Calculated properties

* Ba4TaP4 (barium tantalum phosphide) in No. 137: r2SCAN+rVV10 D(E_F) with spin-orbit interaction 0.27 per eV per atom
* La4IrTe2Se in No. 10: r2SCAN+rVV10 compression modulus 63 GPa
* C17H15BrO in No. 5: r2SCAN+rVV10 unsigned quadrupole coupling constant (QCC) of Br 544 MHz, highest nuclear quadrupole resonance frequency of bromine 272 MHz
* RuBiAsO in No. 129: r2SCAN D(E_F) with spin-orbit interaction 0.31 per eV per atom
* PbMnPtO6 (lead manganese platinum oxide) in No. 163: r2SCAN shifted to the HSE06 gap RI at 589 nm (polarization ⊥ c) 3.51, n_c(589 nm) 3.15
* TeSe in No. 63: r2SCAN+rVV10 DOS at the Fermi level 0.52 per eV per atom
* FeAl2B2 in P4/mbm: r2SCAN average Fe Bader charge -0.74 e, average Al Bader charge 2.27 e, average B Bader charge -1.90 e
* Ca2Zn4SnGe3 in P-4m2: r2SCAN average Ca Bader charge 1.43 e, average Zn Bader charge 0.02 e, average Sn Bader charge -0.30 e, average Ge Bader charge -0.88 e
* Sc-Zr-Al compound ScZr3Al2 in No. 62: r2SCAN DOS at the Fermi level 0.71 per eV per atom
* TaNiB (tantalum nickel boride) in No. 11: r2SCAN D(E_F) with spin-orbit interaction 0.30 per eV per atom, cohesive energy with SOC 6.74 eV/atom
* Heusler Pd2MnGe in No. 225: r2SCAN Pd 4d partial density of states at the Fermi level per eV per Pd atom 0.27, Mn 3d partial density of states at the Fermi level per eV per Mn atom 0.28, Ge 4s partial density of states at the Fermi level per eV per Ge atom 0.097, Ge 4p partial density of states at the Fermi level per eV per Ge atom 0.51
* TlCu2O2 (thallium copper oxide) in No. 74: r2SCAN second-order elastic constant C44 19.0 GPa, second-order elastic constant C55 6.9 GPa, second-order elastic constant C66 2.1 GPa
* Rb4TlI5 (rubidium thallium iodide) in No. 71: r2SCAN+rVV10 shifted to the HSE06 gap zero-frequency electronic refractive index 1.82, optical dielectric constant 3.32, refractive index at 589 nm 1.88, long-wavelength birefringence 0.014, optical birefringence at 589 nm 0.024, Abbe no. 19
* SrAlF5 (strontium aluminum fluoride) in No. 87: r2SCAN Bader volume averaged over Sr sites 16.9 Å^3, Bader volume averaged over Al sites 3.0 Å^3, Bader volume averaged over F sites 13.9 Å^3
* RbAs (rubidium arsenide) in No. 19: r2SCAN with spin–orbit coupling E_g (r2SCAN+SOC) 0.94 eV
* FrK4Cl5 in Immm: r2SCAN+rVV10 average Fr Bader charge 0.85 e, average K Bader charge 0.86 e, average Cl Bader charge -0.86 e
* La3Sc2Se7 (lanthanum scandium selenide) in No. 12: r2SCAN+rVV10 heat of formation -2.18 eV/atom
* Sr-Pd-Cu compound SrPd6Cu6 in No. 71: r2SCAN DOS at the Fermi level 0.30 per eV per atom
* Bi2In4S9 (bismuth indium sulfide) in No. 11: r2SCAN+rVV10 Bi 6s orbital occupancy per atom 1.9, occupied Bi 6s band centre relative to the VBM -9.78 eV, Bi 6p orbital occupancy per atom 2.2, In 5s orbital occupancy per atom 0.9, occupied In 5s band centre relative to the VBM -5.90 eV, In 5p orbital occupancy per atom 1.5
* Mg-Cu-Zn compound MgCu4Zn3 in No. 123: r2SCAN ε_2 at 0.5 eV excluding the intraband (Drude) term 29, ε_2 at 0.75 eV excluding the intraband (Drude) term 11, ε_2 at 1 eV excluding the intraband (Drude) term 5.2, ε_2 at 1.25 eV excluding the intraband (Drude) term 2.4, ε_2 at 1.5 eV excluding the intraband (Drude) term 1.4, ε_2 at 2 eV excluding the intraband (Drude) term 1.4
* Sc-Ru-Zn compound Sc4Ru2Zn in No. 166: r2SCAN Bader volume averaged over Sc sites 12.1 Å^3, Bader volume averaged over Ru sites 32.0 Å^3, Bader volume averaged over Zn sites 18.9 Å^3
* SrNb2S4 in Pbcm: r2SCAN bulk-to-shear modulus ratio 1.86, longitudinal sound velocity v_L 5.64 km s⁻¹, S-wave velocity V_S 3.15 km s⁻¹, mean acoustic wave velocity 3.51 km s⁻¹, θ_D 378 K, lower limit of lattice thermal conductivity 0.87 W/(m·K)
* Ho-Ga compound Ho5Ga3 in No. 193: r2SCAN DOS at the Fermi level 0.90 per eV per atom
* Sc-Cu-Au-Zn compound ScCuAuZn in No. 216, 197Au Mössbauer spectrum: r2SCAN Mössbauer quadrupole splitting of gold 0.00 mm/s